Simulation summary

1. orthorhombic lanthanum yttriate, interstitial H atom (H_{i}), in the growth limit that most favours this defect: r2SCAN with HSE06 band edges (remark: further charges may be stable) formation energy E_f of the defect with charge +1 for a Fermi level at the top of the valence band -1.97 eV, formation energy E_f of the defect with charge -1 for a Fermi level at the top of the valence band 5.39 eV
2. GeS in P21/m, interstitial H: HSE06 (remark: The perfect crystal gains by a distortion that a defect or a carrier set off in another calculation, so it is probably unstable at 0 K, and these numbers are for the undistorted form) (+1/0) CTL above the VBM 0.47 eV, (+1/0) CTL below the CBM 0.00 eV
3. wurtzite GaN in P63mc, Be on Ga's site next to interstitial F: r²SCAN (remark: Be_Ga–F_i(+1) can rearrange into a lower defect; Be_Ga–F_i can rearrange into a lower defect; F_i can rearrange into a lower defect) binding energy E_b for Be_{Ga} (q = 0) + F_{i} (q = +1) → (Be_{Ga}–F_{i}) (q = +1) (> 0 is attractive) 1.53 eV
4. Sr3ZnRhO6 in R-3c, (01-12) surface, O-terminated, with Sr beneath: r²SCAN vacuum work function 4.7 eV
5. ZnGa2SiAs4 in I-42m, As vacancy (VAs), in the growth limit that most favours this defect: r2SCAN with HSE06 band edges formation energy E_f of the defect with charge -3 for a Fermi level at the top of the valence band 5.94 eV
6. YAu3Si2 in C2/m, (001) surface, Au-terminated, with Au and Si beneath: r²SCAN mean of the two principal surface stresses (tension positive) -0.6 N/m
7. AgP3Se6 in C2: r2SCAN+rVV10 out-of-plane distance between a layer's outermost nuclei 3.70 Å, interlayer distance in the bulk crystal 6.71 Å, shortest interlayer contact 3.83 Å
8. YFe4P12 in Im-3, neutral P vacancy, P-rich: r²SCAN formation energy without structural relaxation 3.19 eV, change in net magnetic moment 0.0 μB
9. Cr0.25Ta0.75B2 in P6/mmm, random alloy: r²SCAN mean atomic volume 9 Å3/atom
10. MgSeO4 in Pnma, Cu on Mg's site: r2SCAN with HSE06 band edges luminescence band width at 300 K for capture of a hole by the defect with charge -1 0.57 eV
11. Nb3I7Br in Cm: r2SCAN+rVV10 energy cost of exfoliation per unit area (ΔE_exf) 16.4 meV Å⁻², energy cost per atom of exfoliating a layer 74 meV per atom, exfoliation energy from a more stable stacking 16.7 meV Å⁻²
12. Ga4Sb3As in P-43m, As-on-Ga antisite defect (AsGa): r2SCAN+rVV10 with HSE06 band edges (remark: further charges may be stable) ZPL position for hole capture by a center of charge 0 0.29 eV, reorganisation energy λ for hole capture by a centre of charge 0 0.06 eV, free-to-bound emission peak (radiative hole capture, initial q = 0) 0.22 eV, luminescence band width at 300 K for capture of a hole by the defect with charge 0 0.14 eV
13. ordered zincblende InGaAs2, migration of the N interstitial, neutral charge state, unpaired electrons: 1: r²SCAN (remark: In r2SCAN, at the highest saddle, a mostly filled level lies 0.45 eV above the host's conduction edge, so with that method's gap the defect may not hold this charge there) (0 0 1) in-plane migration barrier 0.80 eV
14. 3C-aluminium nitride, substitutional O impurity at the N site (ON): r2SCAN with HSE06 band edges (+1/0) CTL above the VBM 4.47 eV, (+1/0) CTL below the CBM 0.08 eV
15. tetragonal yttrium oxide fluoride, O vacancy (VO): r2SCAN with HSE06 band edges (remark: further charges may be stable) (-1/-2) CTL above the VBM 6.14 eV, (-1/-2) CTL below the CBM 0.50 eV
16. dolomite-type barium titanium borate, O vacancy (VO): r2SCAN with HSE06 band edges (remark: further charges may be stable; The perfect crystal gains by a distortion that a defect or a carrier set off in another calculation, so it is probably unstable at 0 K, and these numbers are for the undistorted form) ZPL position for hole capture by a center of charge +1 3.05 eV, reorganisation energy λ for hole capture by a centre of charge +1 1.12 eV, mean phonon energy ħω for hole capture at q = +1 97 meV, classical barrier for nonradiative hole capture in charge state +1 0.82 eV, free-to-bound emission peak (radiative hole capture, initial q = +1) 1.92 eV, luminescence band width at 300 K for capture of a hole by the defect with charge +1 0.79 eV
17. Mn3VTe8 in R-3m: r2SCAN+rVV10 calculated SOC-corrected band gap 0.00 eV
18. SrV3O7 in Pnma, (100) surface, ending in 2 O over O, from the bulk band edges: HSE06 IP 6.2 eV
19. TiSn2O4 in P42/mbc, (111) surface, O-terminated, with O (out of SnO), Sn (out of SnO) and Sn beneath, from the bulk band edges: HSE06 conduction band minimum below the vacuum level 3.3 eV
20. divanadium pentoxide in C2/m, substitutional Ti impurity at the vanadium site (Ti_{V}): r2SCAN+rVV10 with HSE06 band edges (+2/+1) CTL above the VBM 1.13 eV, (+1/-1) CTL above the VBM 1.45 eV, (+1/-1) CTL below the CBM 1.69 eV
21. GaAl3N4 in Pm, (010) surface, Al2N2-terminated, with GaAlN2 beneath, from the bulk band edges: HSE06 conduction band minimum below the vacuum level 1.7 eV
22. BaPt2O6 in P-31m, (0001) surface, terminated by half a plane of Ba, with 3 O beneath: r²SCAN μ_loc (topmost Pt atoms) 0.29 μB
23. LaCu0.375Ga0.625O3 in R-3c, random alloy: r²SCAN (remark: The cell didn't keep the structure that is given, since the atoms of one kind of site moved 0.19 Å together, so its values are those of a distorted form) formation energy from the elements -2.7 eV atom⁻¹
24. Cu2ZnIn2S5 in Cm, Cu-on-Zn antisite defect (CuZn): r2SCAN with HSE06 band edges number of singly occupied orbitals in the 0 charge state 1, number of singly occupied orbitals in the -1 charge state 0.00
25. L12 NiPt3 in Pm-3m, dilute Mn solute: r²SCAN (remark: it replaces Ni) heat of solution ΔH_sol at the solubility limit -0.03 eV, volume difference relative to the pure host 2.7 Å³ per solute atom, magnetic moment m of the solute 4.0 μB
26. Sm(SeO3)Cl in Pnma, (101) surface, O-terminated, with Se beneath, from the bulk band edges: r²SCAN (remark: 4f levels left out) IP 7.8 eV
27. YAl3N4 in Cm, substitutional O impurity at the N site (ON), crystallographic site 2a located at 0.57, 0, 0.27: r2SCAN with HSE06 band edges (remark: further charges may be stable) number of singly occupied orbitals in the +1 charge state 0.00, number of singly occupied orbitals in the 0 charge state 1
28. MgSnAsP in I212121, substitutional Al impurity at the Mg site (AlMg): r2SCAN+rVV10 with HSE06 band edges (+1/0) CTL above the VBM 1.70 eV, (+1/0) CTL below the CBM 0.02 eV
29. cubic Laves phase GdIr2, (100) surface, terminated by half a plane of Ir, with Gd beneath: r²SCAN vacuum work function 3.8 eV
30. Zr0.5Ti0.5N in Fm-3m, randomly substituted solid solution: r²SCAN mixing enthalpy 59.4 meV per atom, interaction parameter Ω 0.475 eV per shared site, mass per unit volume 6.39 g/cc, deviation from Vegard's law, (V − V_Vegard)/V_Vegard 1.3 %
31. C8H7NdO9 in P-1, (001) surface, terminated by O (out of HO), with O, half a plane of C, H, H (out of HO) and HO beneath: r2SCAN+rVV10 (remark: 4f levels left out) occupied surface-state level above the bulk VBM 1.21 eV, mean of the two principal surface stresses (tension positive) 0.3 N/m
32. YAgSe2 in P212121, Ag-on-Y antisite defect (AgY), in the growth limit that most favours this defect: r2SCAN with HSE06 band edges (remark: further charges may be stable) ΔH_f (E_F = E_VBM + E_g/2) -0.11 eV